{"compound": "anatase titanium(IV) oxide", "space_group": "I41/amd", "system": "-2% uniaxial deformation along [110]", "method": "SCAN", "ΔE vs. the undeformed cell [meV/atom]": 2.869, "σ_uniaxial (tensile > 0) [GPa]": -3.529}
{"compound": "ordered Ta0.6Nb0.4C", "space_group": "Cm", "system": "+1% uniaxial deformation along [001]", "method": "SevenNet-l3i5 (machine-learned potential)", "ΔE vs. the undeformed cell [meV/atom]": 1.157, "σ_uniaxial (tensile > 0) [GPa]": 3.149}
{"compound": "ordered Hf0.25Zr0.75Se2", "space_group": "P-3m1", "system": "(0001) biaxial strain, ε = +1%", "method": "r²SCAN+rVV10", "ΔE vs. the undeformed cell [meV/atom]": 2.201, "⟨σ∥⟩ (tension positive) [GPa]": 1.358}
{"compound": "HfVO4", "space_group": "I-4m2", "system": "-3% biaxial strain in the (001) plane", "method": "DFT (PBE)", "remark": "doubtful", "ΔE vs. the undeformed cell [meV/atom]": 19.94}